HfPt3Pd4(010) surface (Immm), 9.9 Å thick layer by DFT (r2SCAN) → electronic DOS in a window of about ±0.2 eV centered on the Fermi energy 0.758 states/eV per atom
WMo2S3Se3 (P3m1), Bi on the Se site (site 2 of 3), 1 out of 12 by DFT (LDA) (remark: doubtful: the moment doesn't fit the electron count, so bands are partly filled on this k-mesh) → net spin magnetization integrated over the cell 0.780 μB, largest single-site spin moment (m_max) 0.093 μB